Computed values

LaYRhCu (F-43m), (110)-oriented surface, slab thickness = 4.9 Å | GGA-PBEsol | γ_surf 0.83 J m-2
ordered RhAl₁.₅In₁.₅ (Pmc2₁) | PET-OMat-S (machine-learned potential) | formation enthalpy -0.39 eV atom⁻¹
ordered Mg₁.₅Zn₄.₅Al (Immm), (001)-oriented surface, slab thickness = 11.7 Å | HSE | electron work function 3.91 eV
LaPdAg₂In₄ (R-3m) | MACE-MPA-0 (machine-learned potential) | formation enthalpy -0.33 eV atom⁻¹
Y₇Au₂Te₂ (Imm2), substitutional Se impurity at the Te site (8-fold site), 1 out of 6 | r²SCAN-L | mean density of states in a window of roughly ±0.4 eV centred on EF 0.923 states/eV per atom
RbKAg₂Cl₆ (P-1) | r²SCAN | mean atomic volume 28.6 Å³/atom
Hf₃TaAl₂C₂ (P3m1), substitutional Zr impurity at the Hf site (site 2 of 3), 1 out of 12 | r²SCAN+SOC | mean density of states in a window of roughly ±0.4 eV centred on EF 0.308 states/eV per atom
CrAl₂ (I4₁/amd), (001)-oriented surface, slab thickness = 17.3 Å | LDA | theoretical band gap 0.00 eV
Ti₈Ir₂AgAu (I4/mmm) | MACE-MPA-0 (machine-learned potential) | polycrystalline shear wave velocity 2.675 km s⁻¹ | elastic-constant Debye temperature TD 352.0 K
NbWPd₂Si₂ (P2₁/m), (010)-oriented surface, slab thickness = 5.5 Å | GGA-PBEsol | electron work function 4.63 eV
Co2FeAl (I4/mmm) | r²SCAN | lattice parameter a 4.000 angstrom | cell parameter along the c axis 5.661 angstrom | mass density 7.357 g/cm3 | nearest-neighbor distance averaged over all atoms 2.450 angstrom | average distance from Al to its 8 nearest neighbors 2.450 angstrom
Ga₃Al₄N₇ (Cm), substitutional Fe impurity at the Ga site (site 3 of 3), 1 out of 6 | r²SCAN | lattice parameter a 13.64 angstrom | lattice parameter b 3.131 angstrom | cell parameter along the c axis 7.667 angstrom | average distance from the dopant site to its 4 nearest neighbors 1.962 angstrom | per-atom volume change ΔV/V0 0.214 %
MgCd₅STe₅ (P3m1), neutral Te vacancy defect (site 4 of 5), 36-site supercell | HSE | theoretical maximum gap around the Fermi energy 1.313 eV | theoretical highest occupied to lowest unoccupied eigenvalue gap 1.313 eV
In₄NAs₃ (P2₁), substitutional Sn impurity at the In site (site 2 of 4), 1 out of 16 | r²SCAN | net spin magnetization integrated over the cell 0.939 Bohr magnetons | maximum local spin moment 0.137 Bohr magnetons
MgScCuZn (F-43m), (110)-oriented surface, slab thickness = 6.8 Å | r²SCAN | nearest-neighbor distance averaged over all atoms 2.716 angstrom | slab thickness d between the centres of the outermost atoms 4.636 angstrom | smallest interatomic separation 2.618 angstrom
Fe₃Co₂Ni₂ (R3m), (11-20)-oriented surface, slab thickness = 3.7 Å | r²SCAN | total magnetic moment per atom 2.07 μ_B/atom
Rb₂CrCl₄ (rubidium tetrachlorochromate(II)) (I4/mmm), (001)-oriented surface, slab thickness = 7.9 Å | vdW-DF-cx | electron work function 2.64 eV
Pd₂F₅ (P-1), substitutional O impurity at the F site (site 2 of 3), 1 out of 20 | GGA-PBEsol | substitution energy 1.55 eV
LaHfAu₂Ga₂ (Amm2), neutral Au vacancy defect, 24-site supercell | GGA-PBEsol (remark: doubtful: the average over energy may be far from the value at the Fermi level itself, and can even change the other way) | mean density of states in a window of roughly ±0.4 eV centred on EF 0.655 states/eV per atom
Ta₃NbV₂C₆ (P4mm) | r²SCAN | lattice parameter a 3.105 angstrom | cell parameter along the c axis 13.10 angstrom
MgYPd (P-62m), (10-10)-oriented surface, slab thickness = 12.8 Å | r²SCAN | nearest-neighbor distance averaged over all atoms 2.812 angstrom | slab thickness d between the centres of the outermost atoms 11.38 angstrom | smallest interatomic separation 2.703 angstrom
ordered Sn₀.₆Ge₀.₁Si₀.₃ (R3m), neutral antisite Sn on the Si sublattice (next to 1 Ge and 3 Si), 30-site supercell | r²SCAN | average outward displacement of the defect's nearest neighbors 0.180 angstrom | maximum displacement of a host atom from its unrelaxed position 0.184 angstrom
YHfNi₂Al₄ (Amm2), (010)-oriented surface, slab thickness = 6.1 Å | PET-OMat-S (machine-learned potential) | γ_surf 1.62 J m-2
Ca₆PdBi₂, film with its surfaces parallel to the (10-10) planes, slab thickness of about 7 Å, indexed in the ordered cell, Ca atoms nearest the surface replaced with Mg | TM | theoretical band gap 0.00 eV